First-principles data

formula, symmetry, method, theoretical gap between filled and empty levels [eV]
ordered Mo0.5W0.5O3, #99, DFT (PBEsol), 0.150